Simulation summary

r2SCAN meta-GGA run on Σ25(430)[001] symmetric tilt GB in fcc Au (remark: may depend on the cell's size) finished: site-to-nucleus distance of the largest interstitial site = 2.32 Å
r2SCAN meta-GGA run on [12̄10]-tilt (303̄2) symmetric grain boundary in hexagonal close-packed ruthenium finished: site-to-nucleus distance of the largest interstitial site = 2.12 Å